Mo₃₁SiO₄₇N (No. 1) was studied in r2SCAN+U, where its formation energy equals -1.90 eV per atom.